| Formula | System | Theory | Remark | Minimum Si–Ge bond length [Å] | Largest bonded Si–Ge distance [Å] | Si–O bond length to the adsorbate [Å] |
|---|---|---|---|---|---|---|
| pristine Si0.5Ge0.5(100) with buckled dimers in a p(2×2) arrangement | surface Si atom (bonded to 3 Ge, and to O of the adsorbate; 1.6 Å below the adsorbate-free surface's top heavy atom) beside reacted N2O (split into N2 (with no bond to the surface) and O (on Si)), coverage 0.82 per nm² | r2SCAN+rVV10 | one random arrangement of the alloy; other products may be lower | 2.40 | 2.42 | 1.68 |